{"compound": "Cs3Mg3CH3Br8", "space_group": "Ama2", "method": "derived from HSE06, and from the study of self-trapping (r2SCAN+rVV10, with the carrier's self-interaction removed), with any spin-orbit correction", "theoretical separation of the self-trapped hole level from the CBM (any SOC correction included in the gap) [eV]": 2.32}
{"compound": "ordered In0.5Al0.5Cl2", "space_group": "P212121, orthorhombic", "method": "derived from HSE06, and from the study of self-trapping (r2SCAN, with the carrier's self-interaction removed), with any spin-orbit correction", "theoretical separation of the self-trapped hole level from the CBM (any SOC correction included in the gap) [eV]": 2.37}
{"compound": "In2TeS4", "space_group": "I4/m, tetragonal", "method": "derived from HSE06, and from the study of self-trapping (r2SCAN+rVV10, with the carrier's self-interaction removed), with any spin-orbit correction", "theoretical separation of the self-trapped hole level from the CBM (any SOC correction included in the gap) [eV]": 1.64}
{"compound": "Na8GaAl4HSi6BO26F", "space_group": "P1", "method": "derived from HSE06, and from the study of self-trapping (r2SCAN, with the carrier's self-interaction removed), with any spin-orbit correction", "theoretical separation of the self-trapped hole level from the CBM (any SOC correction included in the gap) [eV]": 1.59}
{"compound": "Zn7Ge(SH)8Cl8", "space_group": "P1, triclinic", "method": "derived from HSE06, and from the study of self-trapping (r2SCAN, with the carrier's self-interaction removed), with any spin-orbit correction", "theoretical separation of the self-trapped hole level from the CBM (any SOC correction included in the gap) [eV]": 2.05}
{"compound": "sodium tellurite", "space_group": "P21/c, monoclinic", "method": "derived from HSE06, and from the study of self-trapping (r2SCAN+rVV10, with the carrier's self-interaction removed), with any spin-orbit correction", "theoretical separation of the self-trapped hole level from the CBM (any SOC correction included in the gap) [eV]": 3.07}
{"compound": "K12Zn5GeS12", "space_group": "P1", "method": "derived from HSE06, and from the study of self-trapping (r2SCAN, with the carrier's self-interaction removed), with any spin-orbit correction", "theoretical separation of the self-trapped hole level from the CBM (any SOC correction included in the gap) [eV]": 0.71}
{"compound": "RaSr2(O2)3", "space_group": "P-1, triclinic", "method": "derived from HSE06, and from the study of self-trapping (r2SCAN, with the carrier's self-interaction removed), with any spin-orbit correction", "theoretical separation of the self-trapped hole level from the CBM (any SOC correction included in the gap) [eV]": 1.97}
{"compound": "ordered K0.5Na0.5H2N3O9", "space_group": "P1, triclinic", "method": "derived from HSE06, and from the study of self-trapping (r2SCAN+rVV10, with the carrier's self-interaction removed), with any spin-orbit correction", "theoretical separation of the self-trapped hole level from the CBM (any SOC correction included in the gap) [eV]": 1.92}
{"compound": "indium(I) tetrafluoroborate", "space_group": "Pnma, orthorhombic", "method": "derived from HSE06, and from the study of self-trapping (r2SCAN+rVV10, with the carrier's self-interaction removed), with any spin-orbit correction", "theoretical separation of the self-trapped hole level from the CBM (any SOC correction included in the gap) [eV]": 1.34}
{"compound": "NaAgAl2(CO3)2(OH)4", "space_group": "C2/m, monoclinic", "method": "derived from HSE06, and from the study of self-trapping (r2SCAN, with the carrier's self-interaction removed), with any spin-orbit correction", "theoretical separation of the self-trapped hole level from the CBM (any SOC correction included in the gap) [eV]": 2.85}
{"compound": "KSbF5", "space_group": "P1, triclinic", "method": "derived from HSE06, and from the study of self-trapping (r2SCAN+rVV10, with the carrier's self-interaction removed), with any spin-orbit correction", "theoretical separation of the self-trapped hole level from the CBM (any SOC correction included in the gap) [eV]": 1.88}
{"compound": "S6O17", "space_group": "P1", "method": "derived from HSE06, and from the study of self-trapping (r2SCAN+rVV10, with the carrier's self-interaction removed), with any spin-orbit correction", "theoretical separation of the self-trapped hole level from the CBM (any SOC correction included in the gap) [eV]": 1.95}
{"compound": "BiSc2SbO6", "space_group": "R3, rhombohedral", "method": "derived from HSE06, and from the study of self-trapping (r2SCAN, with the carrier's self-interaction removed), with any spin-orbit correction", "theoretical separation of the self-trapped hole level from the CBM (any SOC correction included in the gap) [eV]": 2.54}
{"compound": "K4Na2(O2)3", "space_group": "Pbca, orthorhombic", "method": "derived from HSE06+D3, and from the study of self-trapping (r2SCAN, with the carrier's self-interaction removed), with any spin-orbit correction", "theoretical separation of the self-trapped hole level from the CBM (any SOC correction included in the gap) [eV]": 2.19}
{"compound": "Na2Si25C24H15I", "space_group": "P1, triclinic", "method": "derived from HSE06, and from the study of self-trapping (r2SCAN+rVV10, with the carrier's self-interaction removed), with any spin-orbit correction", "theoretical separation of the self-trapped hole level from the CBM (any SOC correction included in the gap) [eV]": 0.79}